DFT results

Li2VBr2Cl2 (space group Cmmm) / HSE06 / calculated energy band gap: 4.3 eV
WTeBr₉ (space group #11) / HSE06 / calculated energy band gap: 1.1 eV